Simulation summary

We ran EAM (force field) on CoNi₂ (space group I4/mmm, #139) (-1% isotropic strain within the (001) plane) and found that its lowest optical phonon at the zone centre (negative if imaginary) is 136.4 cm⁻¹.
When W₄SeTe₇ (space group Cm, #8) (+1.6% [001] uniaxial strain, lateral dimensions fixed) is calculated with r2SCAN+rVV10, the lowest optical phonon at the zone centre (negative if imaginary) is 20.47 cm⁻¹.
We ran GGA-PBEsol on Ag₂ZnSnS₄ (space group I-42m, #121) (-0.5% isotropic strain within the (110) plane) and found that its lowest optical phonon at the zone centre (negative if imaginary) is 43.20 cm⁻¹.
When CGe₅Si₂ (space group Pmm2, #25) is calculated with PET-OMat-S (machine-learned potential), the lowest optical phonon at the zone centre (negative if imaginary) is 76.48 cm⁻¹.
When InGa6As5Sb2 (space group Imm2) (-1% biaxial strain in the (001) plane) is calculated with r²SCAN, the lowest optical phonon at the zone centre (negative if imaginary) is 33.61 cm⁻¹.
We ran HSE06 on Mn₃Sn (space group Pm-3m, #221) (remark: not the ground state) and found that its lowest optical phonon at the zone centre (negative if imaginary) is 138.8 cm⁻¹.
We ran PET-OMat-S (machine-learned potential) on hcp Fe and found that its lowest optical phonon at the zone centre (negative if imaginary) is 253.9 cm⁻¹.
When LiInSSe (space group I212121) (+1.5% uniaxial strain along [100]) is calculated with r²SCAN, the lowest optical phonon at the zone centre (negative if imaginary) is 77.31 cm⁻¹, the mean electronic relative permittivity is 4.982 and the long-wavelength refractive index (mean over directions) is 2.232.